DFT results

| crystal | space group | system | method | remark | result |
|---|---|---|---|---|---|
| AlSCl | P3m1 | 2D form, layer count 1 | rev-vdW-DF2 | doubtful | VBM depth below vacuum 7.91 eV |
| FePt$_3$Ni$_4$ | Immm | (010) surface plane, 5.6 Å thick film | HSE | - | net magnetic moment μ 1.04 μB/atom |